Within HSE06-D3(BJ)//r2SCAN+rVV10, the etch step (*Si)3Si(OH) + H2O(g) → (*Si)2Si(OH)2 + *SiH (H2O breaking the Si-Si back bond) on Si(111):OH (one OH bound to each first-layer Si) (1.15 nm² surface cell) (remark: its k-points omit Γ, so the gap may be too wide) is found to have a theoretical gap of the thin slab with its surface states (before the step) of 1.74 eV, a highest occupied level of the slab (before the step, relative to vacuum) of -4.92 eV, a lowest unoccupied level of the slab (before the step, relative to vacuum) of -3.18 eV, a theoretical gap of the thin slab with its surface states (at the transition state) of 1.62 eV and a theoretical gap of the thin slab with its surface states (with the products adsorbed) of 1.74 eV.

Within r2SCAN+rVV10, the etch step (*CH2)Si(CH3)3 + HCl(g) → *CH3 + SiCl(CH3)3(g) (HCl breaking the last Si-C back bond) on α-cristobalite SiO2(101) with 4.9 single silanols per nm² (1.63 nm² cell) is found to have a theoretical gap of the thin slab with its surface states (before the step) of 5.77 eV and a theoretical gap of the thin slab with its surface states (after the step, with any gaseous product gone) of 6.58 eV.